Calculated properties

[MACE-MPA-0 (machine-learned potential)] RbKNaBi (No. 216): bulk modulus = 16 GPa
[PET-OMAD-S (machine-learned potential)] LaIr2B2N (No. 139): elastic constant C44 = 52.90 GPa, Poisson's ratio (Hill average) = 0.345, longitudinal speed of sound in a polycrystal = 4.941 km/s, transverse speed of sound in a polycrystal = 2.406 km/s, elastic Debye temperature = 345.4 K